Computed values

The reaction Ru(tmm)(CO)3 → Ru(tmm)(CO)2* + CO (Ru(tmm)(CO)3 = tricarbonyl(trimethylenemethane)ruthenium) on amorphous SiO2 with 4.1 Si-CH3 per nm² (1.45 nm² cell, gas at 10 Pa) was studied in transition-state theory on ωB97M-V//r²SCAN+rVV10 (remark: not checked against measurements; may include the release of crowding strain; one patch of a glass that a learned potential made; the slab may have a lower form), where its k_B T² d ln k_des/dT for the gaseous product at 250 °C equals 0.14 eV and its log10 k_des (k_des in s⁻¹) for the gaseous product at 250 °C equals 12.2.